First-principles data

At the r²SCAN level, Mg₈AuGa₂ [Immm] shows an avg. Bader vol. (Mg) of 7.8 Å³, an avg. Bader vol. (Au) of 56.8 Å³ and an avg. Bader vol. (Ga) of 49.2 Å³. At the r²SCAN level, LaAsP [P2₁/c] shows an avg. Bader vol. (La) of 21.8 Å³, an avg. Bader vol. (As) of 24.2 Å³ and an avg. Bader vol. (P) of 26.6 Å³. At the r2SCAN+U level, Tl2CeInCl6 [P21/c] shows an avg. Bader vol. (Tl) of 33.0 Å³, an avg. Bader vol. (Ce) of 20.0 Å³, an avg. Bader vol. (In) of 31.4 Å³ and an avg. Bader vol. (Cl) of 34.8 Å³. According to r²SCAN, Rh₂GeP [Pmc2₁] has an avg. Bader vol. (Rh) of 15.3 Å³, an avg. Bader vol. (Ge) of 13.1 Å³ and an avg. Bader vol. (P) of 14.4 Å³. According to r²SCAN, Pd₇ZnBi₂As₂ [C2/m] has an avg. Bader vol. (Pd) of 17.8 Å³, an avg. Bader vol. (Zn) of 11.7 Å³, an avg. Bader vol. (Bi) of 25.4 Å³ and an avg. Bader vol. (As) of 19.1 Å³. At the r2SCAN+rVV10 level, C₁₁H₁₈O₄ [P1̄] shows an avg. Bader vol. (C) of 7.7 Å³, an avg. Bader vol. (H) of 6.4 Å³ and an avg. Bader vol. (O) of 15.7 Å³. According to r2SCAN+U, RbBaPuBr₆ [P3̄1c] has an avg. Bader vol. (Rb) of 30.7 Å³, an avg. Bader vol. (Ba) of 29.2 Å³, an avg. Bader vol. (Pu) of 21.6 Å³ and an avg. Bader vol. (Br) of 46.0 Å³. At the r²SCAN level, Ni₆GeSe₂ [I4mm] shows an avg. Bader vol. (Ni) of 10.8 Å³, an avg. Bader vol. (Ge) of 12.5 Å³ and an avg. Bader vol. (Se) of 20.1 Å³.